PBEsol run on LiRuF₆ in No. 149 finished: elastic constant C44 = 13.60 GPa, largest spin moment on one atom = 1.716 μB, Poisson's ratio (Hill average) = 0.257, longitudinal speed of sound in a polycrystal = 3.555 km/s, transverse speed of sound in a polycrystal = 2.033 km/s, elastic Debye temperature = 292.6 K
SG4 run on LaCuTe in P-6m2, on the lattice of LaPdTe finished: resistivity times mean free path, ρλ (in the basal plane) = 78.03 10⁻¹⁶ Ω m², resistivity times mean free path, ρλ (along c) = 67.87 10⁻¹⁶ Ω m²